r²SCAN predicts that tetragonal intermetallic HfPd2Au (space group #123) has an interband imaginary permittivity ε″ at 0.5 eV of 8.0, an interband imaginary permittivity ε″ at 0.75 eV of 11, an interband imaginary permittivity ε″ at 1 eV of 14, an interband imaginary permittivity ε″ at 1.25 eV of 13, an interband imaginary permittivity ε″ at 1.5 eV of 15 and an interband imaginary permittivity ε″ at 2 eV of 17.
r²SCAN gives monoclinic AgGaO(SO4) (space group #15) an energy separation ΔE to the next valence band of 0.07 eV.
r²SCAN predicts that orthorhombic GdIrGe (gadolinium iridium germanide) (space group #62) has a maximum local spin magnetic moment μ_spin within a sphere of 7.07 μ_B and a total energy of the lowest non-AM ordering minus that of the lowest AM ordering of -5.5 meV per magnetic atom.
r²SCAN gives trigonal KLiTiF6 (potassium lithium titanium fluoride) (space group #149) a main component V_zz of the EFG tensor at K of -1.57 ×10²¹ V/m², a K quadrupolar asymmetry parameter η_Q of 0.00, a K quadrupolar coupling magnitude of 2.29 MHz, a max. NQR freq. (K) of 1.14 MHz, a main component V_zz of the EFG tensor at Li of -0.027 ×10²¹ V/m² and a Li quadrupolar asymmetry parameter η_Q of 0.00.
r2SCAN+rVV10 gives monoclinic RbTl2InCl4 (rubidium thallium indium chloride) (space group #10) a theoretical min. direct gap (incl. SOC) of 2.12 eV.
HSE06 predicts that B6C (space group R-3m) has a theoretical band gap of 0.13 eV.
r²SCAN gives tetragonal intermetallic La2In8Ga (space group #123) an average partial charge on lanthanum by Bader partitioning of 1.25 e, an average partial charge on indium by Bader partitioning of -0.28 e and an average partial charge on gallium by Bader partitioning of -0.29 e.
r2SCAN+rVV10 predicts that orthorhombic Rb3GaP2 (rubidium gallium phosphide) (space group #72) has an a-axis hole effective mass of 0.85 m0, a hole effective mass along [001] of 0.99 m0 and a hole mass along the b-axis of 5.8 m0.
r²SCAN gives CaRh4Si2 (space group P42/mnm) an average partial charge on calcium by Bader partitioning of 1.40 e, an average partial charge on rhodium by Bader partitioning of -0.60 e and an average partial charge on silicon by Bader partitioning of 0.51 e.
r2SCAN+U predicts that Ba2Fe2As4O11 (space group I4/mcm) has a bulk modulus divided by modulus of rigidity of 1.88, a longitudinal acoustic velocity of 4.89 km/s, a sound velocity v_T (shear mode) of 2.73 km/s, a Debye-averaged speed of sound of 3.03 km/s, a characteristic Debye temperature Θ of 358 K and a minimal lattice thermal conductivity (k_min) of 0.90 W/(m K).
r²SCAN predicts that trigonal RbNaPuF6 (rubidium sodium plutonium fluoride) (space group #163) has a size of the spin moment per plutonium atom with spin-orbit interaction included of 3.35 μ_B and a total spin magnetic moment with spin-orbit coupling of 3.86 μB per formula unit.
r2SCAN+rVV10 gives C7H4AgNO5 (space group P21/c) a number of 2p electrons per nitrogen atom in filled states of 1.8, a band center ε_2p − E_VBM of occupied N states of -7.75 eV, a number of 1s electrons per hydrogen atom in filled states of 0.6 and a band center ε_1s − E_VBM of occupied H states of -6.23 eV.